DFT results

We ran DFT-HSE06 on cubic magnesium ruthenium hydride (Mg2RuH6) [Fm-3m] and found that its calculated minimum direct band gap is 4.54 eV. We ran the Boltzmann equation for a metal (on r2SCAN's electron-phonon coupling, with PBEsol's spin-orbit correction) on Sc4SbTe4 [C2/m] and found that its conduction-electron mean free path at 300 K calculated with r2SCAN plus any correction for spin-orbit interaction is 9.7 nm, its ρ_ph(300 K) from r2SCAN with any SOC correction is 35.63 μΩ·cm, its r2SCAN resistivity of a square wire of width 8 nm at 300 K, including any spin-orbit correction is 62.9 μΩ·cm, its r2SCAN Drude scattering time τ of electrons at 300 K, including any SOC correction is 19.1 fs, its ρ_max/ρ_min over crystal directions is 1.56 and its electrical resistivity due to phonon scattering at 300 K along the least resistive direction is 30.37 μΩ·cm. We ran DFT-HSE06 on monoclinic Zn2MoO4(TeO3) [P21] and found that its calculated band-gap energy is 4.88 eV. When monoclinic lead copper oxide (PbCu2O2) [C2/c] is calculated with phonons at Γ and the response to a field (r2SCAN), the zero-frequency dielectric constant ε(0) given to AMSET is 16.6 and the effective energy of the polar optical phonons is 22 meV.